Simulation summary

| Crystal | Space group | Theory | Remark | Mixing enthalpy with respect to F-43m MgYCu4 and F-43m MgYCo4 [meV/atom] |
|---|---|---|---|---|
| MgYCo2Cu2 | Imm2 | r2SCAN-L | doubtful: the cell and its end members may not have kept one structure | 6.297 |